DFT results

Crystal & Symmetry & Theory & Net magnetic moment [μB/atom] \\
\hline
Be$_5$NiTe$_6$ & No. 131 & r2SCAN & 0.00 \\
Gd$_2$Y$_2$O$_4$TeF$_2$ & No. 139 & HSE06 & 0.00 \\